Calculated properties

atomic H adsorbed on Al/Sc-terminated Al3Sc(111) precovered with 2.5 acac per nm² (2.03 nm² cell, acac: acetylacetonate) was studied in optB88-vdW//rev-vdW-DF2 (remark: the same calculation in rev-vdW-DF2 missed its lab check on clean surfaces), where its formation energy (against H2(g)) equals -0.31 eV.
Within r2SCAN+rVV10, the WSSe/WSSe bilayer (AbA BcB, bottom layer Se-W-S, top layer S-W-Se, both read upward) (under a vertical pressure of 1 GPa, sites lettered from the bottom, anions in capitals) (remark: not checked against measurements) is found to have an electron transfer from the lower layer to the upper of 2.65 ×10¹² cm⁻².
The reaction OH(surface) + 1/2 Cl2(g) → Cl(surface) + 1/2 O2(g) + 1/2 H2(g) on hydroxylated tetragonal SrTiO3(001) (SrO termination, reconstructed) with Sr-Sr bridging OH and lattice OH, after replacing 3.3 OH per nm² with Cl (1.21 nm² cell) was studied in rev-vdW-DF2//r2SCAN+rVV10 (remark: not checked against measurements), where its mean reaction energy (from zero up to this coverage) equals 0.69 eV.
Within HSE06-D3(BJ)//r2SCAN+rVV10, the etch step (*Si)2(*SiF)SiF → the surface without it + SiF2(g) (SiF2 leaving, with its neighbour's F; biaxially strained by +2%) on Si(100)-(2×1), with one F on each dimer atom (1.23 nm² cell) (remark: its k-points omit Γ, so the gap may be too wide) is found to have a computed gap of the thin slab with its surface states (before the step) of 1.84 eV, a highest occupied level of the slab (before the step, relative to vacuum) of -7.25 eV and a lowest unoccupied level of the slab (before the step, relative to vacuum) of -5.41 eV.
Within optB88-vdW//rev-vdW-DF2, SiH4* decomposition to SiH3* and H* on the (321) face of molybdenum carrying 1.8 acetylacetonate groups per square nanometer (1.67 nm² cell, acac: acetylacetonate) (remark: the same calculation in rev-vdW-DF2 missed its lab check on clean surfaces' barriers; an adsorbed state may be short-lived; it may split as it lands; the layer has a lower arrangement that the search missed) is found to have an activation barrier from the adsorbed reactant of 0.03 eV.
Within transition-state theory on HSE06-D3(BJ)//r2SCAN+rVV10, the reaction Zn-O-H* + Zr(NMe2)4 → Zn-O-Zr(NMe2)3* + HNMe2 (next cycle's ligand exchange; following O-H* + ZnMe2 → O-ZnMe* + CH4 and then O-ZnMe* + H2O → O-Zn(OH)* + CH4; the grafted Zn is bonded to one O and one OH of the surface) on (101) face of α-cristobalite (SiO2) bearing 4.9 single silanols (≡Si–OH) per square nanometre (1.63 nm² cell) (remark: r2SCAN+rVV10 missed its lab check on barriers; a barrierless path may exist; the products lie above the transition state) is found to have a log10 of the rate constant of crossing the barrier in s⁻¹ (from the adsorbed state, 100 °C) of 10.3, a log10 of the rate constant of crossing the barrier in s⁻¹ (from the adsorbed state, 200 °C) of 10.8, a log10 of the rate constant of crossing the barrier in s⁻¹ (from the adsorbed state, 300 °C) of 11.2 and a log10 of the rate constant of crossing the barrier in s⁻¹ (from the adsorbed state, 400 °C) of 11.4.
The Ta_Hf-Sr_Hf complex in monoclinic hafnium oxide (charge -2, spin 1/2, about C1 symmetry, nucleus: Hf with 7 O at 2.05 to 2.23 Å, 3.4 Å from the atom with the most spin) was studied in DD-PBE0 on HSE06 geometries, where its net spin on the atom (in its Voronoi cell) equals 0.008 electrons.
An O atom (bonded to 2 In and 2 Zn at 2.01 to 2.21 Å) in indium zinc oxide (amorphous, 1 In per 5 Zn) (defect-free, quenched sample 4) was studied in r2SCAN with semicore states (remark: such values missed their lab check; a learned potential made the glass), where its quadrupole coupling C_Q of ¹⁷O equals 2.47 MHz.
an isolated Hf adatom at the A step of stepped Rh(111) (square microfacet) was studied in transition-state theory on PBEsol (remark: the same calculation in r2SCAN+rVV10 missed its lab check on barriers), where its rate per path of hopping on the terrace (25 °C) equals 7.4e+06 s⁻¹, its rate per path of hopping on the terrace (100 °C) equals 9e+07 s⁻¹, its rate per path of hopping on the terrace (250 °C) equals 1.5e+09 s⁻¹ and its rate per path of hopping on the terrace (400 °C) equals 7.5e+09 s⁻¹.
Within rev-vdW-DF2, CCHCHCHC adsorbate on RuSi(110) in the CsCl structure, terminated by both Ru and Si, carrying 14.4 preadsorbed Si per nm² (0.97 nm² cell) (remark: this method missed its lab check on clean surfaces; the surface itself rearranges) is found to have a formation energy (against CH4(g) and H2(g)) of 5.57 eV and a change in adsorption energy from the clean surface (positive if weaker) of -0.92 eV.
a ferroelectric Pca2_1 Hf0.5Zr0.5O2(001) film sandwiched between Ti-terminated TiN(111) electrodes under short-circuit conditions (8 cation planes thick, ordered alloy, rock-salt TiN strained to fit the film, abrupt single-domain model, polarization counted from cubic fluorite, with Y in place of all the outermost cations and 1/2 O removed for each outermost cation at its top interface, at the top electrode) was studied in LDA on r2SCAN+rVV10 geometries (remark: the same calculation in r2SCAN+rVV10 missed its lab check; includes any change in the interface's bonding), where its change in the electron barrier on polarization switching (pointing away from the electrode minus toward it) equals 1.17 eV.
Within rev-vdW-DF2, the decomposition of chemisorbed or physisorbed HCO to surface-bound CH and O on Hf/N-terminated HfN(100) is found to have a C-O distance in the transition state (breaking bond) of 1.98 Å, a magnitude of the transition state's imaginary frequency (rigid slab) of 400 cm-1, a net Bader charge on the adsorbate in the transition state of -1.00 e and a zero-point correction to the forward barrier of -0.02 eV.
Within DD-PBE0 on r2SCAN geometries, an Al atom dissolved interstitially in amorphous Hf2Si2O5N2 (charge +1, Fermi level at mid-gap, mean over cells' lowest sites) (remark: not checked against measurements; a learned potential made the glass; charge or spin leaves the guest in some cells) is found to have a solution energy (against a free Al atom) of -4.72 eV.
CHOH* → HCO* + H* on Al/Cu-terminated θ-CuAl2(101) was studied in RPBE//rev-vdW-DF2 (remark: not checked against measurements; the surface itself rearranges), where its reaction energy (each species adsorbed separately) equals -0.31 eV.
an antiparallel bilayer of CdBr2 sliding from AbC AcB to AbC BaC stacking (sites lettered from the bottom, anions in capitals) was studied in DFT (LDA) (remark: not checked against measurements), where its 2D elastic constant C11 of one layer equals 32.0 N/m and its 2D elastic constant C12 of one layer equals 10.0 N/m.
The removal of one surface atom as SiF(g) on 4H-SiC(000-1)–H (one H per topmost C) after F substitution at 9.2 sites per nm² (0.98 nm² cell) was studied in r2SCAN+rVV10 (remark: not checked against measurements; a rebuilt layer, which a real surface needn't reach; an upper bound; on the hexagonally stacked one of this polytype's two terraces; this coverage is unstable against its neighbours, or a lower structure was missed), where its removal energy (at the easiest site found, with any ligands taken from the surface) equals 7.67 eV.
Ge on As's site in zinc-blende AlAs (F-43m) (charge +1, 2 unpaired electrons, no free-carrier scattering, 1e20 defects/cm³) was studied in r2SCAN + T-matrix and Boltzmann transport (remark: this method missed its lab check on dopants that give free carriers; the defect's scattering is probably a little low; leaves out scattering by the defect's spin or reorientation; rough, as its electronic state depends on the k-points; sensitive to a small gap between the defect's levels), where its mean phonon-defect scattering rate (0.5 THz) equals 0.069 ns⁻¹, its mean phonon-defect scattering rate (1 THz) equals 1.4 ns⁻¹, its mean phonon-defect scattering rate (1.5 THz) equals 11 ns⁻¹, its mean phonon-defect scattering rate (2 THz) equals 63 ns⁻¹, its mean phonon-defect scattering rate (3 THz) equals 82 ns⁻¹ and its mean phonon-defect scattering rate (4 THz) equals 81 ns⁻¹.
A surface O atom (bonded to 3 Al; accepting an H bond from O; 2.9 Å below the adsorbate-free surface's top heavy atom) beside intact adsorbed octafluorocyclobutane on amorphous Al2O3 with 7.2 OH groups/nm² (coverage 0.90 per nm²) was studied in r2SCAN on r2SCAN+rVV10 geometries (remark: one small patch, and a learned potential made the glass; the surface is metastable, as it has a lower form; a bond of the surface opens), where its Bader charge of O (ground state) equals -1.63 e and its Bader charge of O (with the core hole, counting its charge) equals -0.94 e.
An N atom (bonded to 5 Ti at 1.95 to 2.42 Å; 2.9 Å from the defect's centre; 0.3 Å into the electrode from the electrode's outer plane) at O on N's site (0.3 Å into the electrode from the electrode's outer plane) in a stack of MIM structure with a monoclinic HfO2(010) dielectric, TiN(001) electrodes and 7.5 × 10¹⁴ cm⁻² of excess O was studied in PBEsol ΔSCF on r2SCAN geometries (remark: atoms' shifts narrowly missed their lab check; one small model of the interface), where its core-level N 1s binding energy (from the Fermi level, calibrated to one measured line) equals 396.39 eV, its core-level N 1s binding-energy shift (relative to the mean line inside the electrode without the defect) equals -0.90 eV, its initial-state part of the N 1s shift (relative to the mean line inside the electrode without the defect) equals -0.86 eV and its final-state (screening) part of the N 1s shift (relative to the mean line inside the electrode without the defect) equals -0.04 eV.
gaseous Mg(EtCp) (name: (ethylcyclopentadienyl)magnesium) was studied in G0W0@ωB97X-D3(BJ)//ωB97X-D3(BJ) (remark: not checked against measurements), where its binding energy of occupied level 1 (counted from the highest, with levels of like energy grouped) equals 6.8 eV, its binding energy of occupied level 2 (counted from the highest, with levels of like energy grouped) equals 8.4 eV, its binding energy of occupied level 3 (counted from the highest, with levels of like energy grouped) equals 8.6 eV, its binding energy of occupied level 4 (counted from the highest, with levels of like energy grouped) equals 12.0 eV, its binding energy of occupied level 5 (counted from the highest, with levels of like energy grouped) equals 12.2 eV and its binding energy of occupied level 6 (counted from the highest, with levels of like energy grouped) equals 12.8 eV.
A Ga atom (bonded to 5 O at 1.87 to 2.34 Å) in indium gallium oxide (amorphous, 1 In per 2 Ga) (defect-free, quenched sample 5) was studied in LAK on r2SCAN geometries (remark: such values missed their lab check; a learned potential made the glass), where its quadrupole coupling C_Q of ⁷¹Ga equals -13.4 MHz.
Within optB88-vdW//rev-vdW-DF2, the reaction Ir(cod)(Cp)* → Ir(cod)* + (Cp)* on Ir(211) precovered with 7.7 O per nm² (1.82 nm² cell, cod: 1,5-cyclooctadiene) (remark: the same calculation in rev-vdW-DF2 missed its lab check on clean surfaces' barriers; DFT didn't follow the whole path) is found to have an activation barrier from the adsorbed reactant of 0.90 eV.
Within HSE06 on r2SCAN geometries, an H atom (neighbours Zn at 1.66 Å (which has 3 O), Zn at 1.73 Å (3 O); nearest O at 2.51 and 2.57 Å; H at 2.29 Å) at an O vacancy holding two H (charge 0; as two H on metals; the missing O was bonded to 2 In and 2 Zn; nearest metals In at 2.1 Å, Zn at 2.3 Å, In at 2.4 Å, Zn at 2.6 Å and Zn at 3.7 Å) in amorphous In-Ga-Zn oxide (In:Ga:Zn = 5:1:3) (remark: such values missed their lab check, which had only other elements; a learned potential made the glass; the sign means little, as η is near 1) is found to have a quadrupole coupling C_Q of ²H of 0.045 MHz and a field-gradient asymmetry η of 0.98.
Within DFT-HSE06, the Pt_Al defect in 2H-aluminum nitride (charge +2, spin 1/2, about Cs symmetry, nucleus: Al with 4 N at 1.86 to 1.90 Å, 3.23 Å from the atom with the most spin, mean of 2 alike) (remark: the isotropic part lacks core polarization) is found to have an isotropic ²⁷Al hyperfine coupling a of 2.66 MHz and an axial ²⁷Al hyperfine coupling b (A∥ = a + 2b) of 1.83 MHz.